DFT results

- OH-terminated amorphous SiO₂ (4.1 OH nm⁻²), (cyclopentadienyl)tris(dimethylamido)hafnium adsorbed on a full inhibitor layer of butyltrihydroxysilane (bound by Si(nBu)(OH)3 + H* → SiC4H11O2* + H2O; 2.8 per nm²), less one molecule per cell,, 1.45 nm² cell: optB88-vdW//r2SCAN+rVV10 (remark: not checked against measurements; a better pose may have been missed; one patch of a glass that a learned potential made; the slab has a lower form) molecular adsorption energy (negative if bound) -1.21 eV